First-principles data

bare In0.5Ga0.5As(110) surface, F atom (in F3S, which has no bond to the surface; bonded to S; F-S 1.58 Å) of reacted SF6 (split into F3S (with no bond to the surface), F (on In), F (on As) and F (on Ga)), coverage 0.69 per nm² by r²SCAN ΔSCF on r²SCAN+rVV10 geometries (remark: its lab check passed, but had no case like this; the alloy is an ordered stand-in; other products may be lower; less sure, as electrons probably drifted into a level that the hole pulls down) -> F 1s BE (vs. E_vac of the adsorbate-free surface, one-point calibration to experiment) 692.72 eV
(2×1)-reconstructed Si(100) surface with one Si–OH and one Si–H per dimer, all Si–OH on the same side of the row, F atom (bonded to Ta; F-Ta 1.90 Å; one of 4 alike) of intact adsorbed TaF5, coverage 0.85 per nm² by PBEsol ΔSCF on r²SCAN+rVV10 geometries (remark: its lab check passed, but had no case like this; the surface is metastable, as it has a lower form) -> F 1s BE (vs. E_vac of the adsorbate-free surface, one-point calibration to experiment) 689.78 eV
bare Cu(100), F atom (bonded to 2 Cu of the surface; one of 2 alike) of reacted XeF2 (split into Xe (on Cu) and 2 × F (on Cu)), coverage 0.99 per nm² by PBEsol ΔSCF on r²SCAN+rVV10 geometries (remark: its lab check passed, but had no case like this; other products may be lower) -> F 1s core-level binding energy (CLBE, Fermi-level reference, aligned to one measured peak) 682.94 eV
fluorinated monoclinic HfO2(-111) surface (18.3 F/nm²), F atom (bonded to Xe, and to Hf of the surface) of intact adsorbed XeF2, coverage 0.76 per nm² by r²SCAN ΔSCF on r²SCAN+rVV10 geometries (remark: its lab check passed, but had no case like this; the surface is metastable, as it has a lower form; a bond of the surface opens) -> F 1s BE (vs. E_vac of the adsorbate-free surface, one-point calibration to experiment) 692.26 eV
bare amorphous Al2O3, F atom (in F5W; bonded to W, and to Al of the surface; F-W 2.00 Å, F-surface Al 1.99 Å) of reacted WF6 (split into F5W (on Al and O) and F (on Al)), coverage 0.90 per nm² by r²SCAN ΔSCF on r²SCAN+rVV10 geometries (remark: its lab check passed, but had no case like this; one small patch, and a learned potential made the glass; other products may be lower; less sure, as electrons probably drifted into a level that the hole pulls down) -> F 1s BE (vs. E_vac of the adsorbate-free surface, one-point calibration to experiment) 691.59 eV
bare β-Si3N4(0001), F atom (bonded to C; one of 2 alike) of intact adsorbed CHF3, coverage 0.67 per nm² by r²SCAN ΔSCF on r²SCAN+rVV10 geometries (remark: its lab check passed, but had no case like this; the surface is metastable, as it has a lower form; at best metastable, as a reacted form is lower; less sure, as electrons probably drifted into a level that the hole pulls down) -> F 1s BE (vs. E_vac of the adsorbate-free surface, one-point calibration to experiment) 695.09 eV
bare Co(0001), F atom (bonded to 3 Co of the surface) of reacted CF2 (split into CF (on Co) and F (on Co)), coverage 1.19 per nm² by PBEsol ΔSCF on r²SCAN+rVV10 geometries (remark: its lab check passed, but had no case like this; other products may be lower) -> F 1s core-level binding energy (CLBE, Fermi-level reference, aligned to one measured peak) 683.84 eV